* VTaS5 (Pm, #6): r2SCAN meta-GGA density of states within about 0.2 eV of the Fermi level 0.373 states/eV per atom
* InLiAsCl (P-6m2, #187), in the LiInPCl lattice: DFT (PBE) density of states within about 0.2 eV of the Fermi level 0.853 states/eV per atom, mean Fermi velocity 2.443 10⁵ m/s
* GeSi3C3Sn (P3m1, #156): DFT-LDA density of states within about 0.2 eV of the Fermi level 0.161 states/eV per atom
* AgCo2Ir (P4/mmm, #123): DFT (PBEsol) density of states within about 0.2 eV of the Fermi level 1.183 states/eV per atom, mean Fermi velocity 3.222 10⁵ m/s, spin polarisation near the Fermi level -53.15 %, largest spin moment on one atom 1.827 μB
* Bi2CoFeCa (I-4m2, #119): r2SCAN meta-GGA density of states within about 0.2 eV of the Fermi level 0.546 states/eV per atom, spin polarisation near the Fermi level -48.13 %, largest spin moment on one atom 2.946 μB
* In2GaY2As (Amm2, #38): DFT-LDA density of states within about 0.2 eV of the Fermi level 0.373 states/eV per atom
* NbBGe2 (R3m): DFT (PBE) density of states within about 0.2 eV of the Fermi level 0.324 states/eV per atom, mean Fermi velocity 6.650 10⁵ m/s
* Si2GeSn (P3m1, #156), [11-20] axis strained by +3%, remaining dimensions unchanged: DFT (PBE) density of states within about 0.2 eV of the Fermi level 0.050 states/eV per atom
* hexagonal close-packed Ag: DFT (PBEsol) density of states within about 0.2 eV of the Fermi level 0.279 states/eV per atom, mean Fermi velocity 13.37 10⁵ m/s
* cubic CuKF3: SCAN density of states within about 0.2 eV of the Fermi level 0.347 states/eV per atom
* CrZrN2 (P4/mmm, #123), +0.75% equibiaxial strain in (001): r2SCAN meta-GGA density of states within about 0.2 eV of the Fermi level 0.347 states/eV per atom, mean Fermi velocity 5.600 10⁵ m/s, spin polarisation near the Fermi level 45.85 %, largest spin moment on one atom 3.161 μB, energy relative to the unstrained cell 1.755 meV/atom, mean in-plane stress, positive in tension 3.544 GPa
* ZrTi4N5 (I4/m), +1% biaxial strain in the (001) plane: revPBE density of states within about 0.2 eV of the Fermi level 0.440 states/eV per atom
* WNbTe4 (Cm, #8): DFT (PBE) density of states within about 0.2 eV of the Fermi level 0.525 states/eV per atom
* Pb2CGe (P3m1, #156): rev-vdW-DF2 density of states within about 0.2 eV of the Fermi level 0.452 states/eV per atom
* Cr4CN3 (Pm-3m, #221), under 7.5 GPa pressure: r2SCAN meta-GGA density of states within about 0.2 eV of the Fermi level 0.510 states/eV per atom, spin polarisation near the Fermi level 76.19 %, largest spin moment on one atom 2.419 μB
* WMo3 (P2/m), +3% biaxial strain in the (001) plane: BLYP density of states within about 0.2 eV of the Fermi level 0.626 states/eV per atom